diamond cubic Si (Fd-3m), N on Si's site, charge 0, spin 1/2, about C3v symmetry, nucleus: Si with 4 Si at 2.32 to 2.35 Å, 2.32 Å from the atom with the most spin, mean of 3 alike by PBEsol on HSE06 geometries (remark: the isotropic part lacks core polarization) => ²⁹Si isotropic hyperfine coupling constant 6.14 MHz, anisotropic ²⁹Si hyperfine constant b (A∥ = a + 2b) -1.44 MHz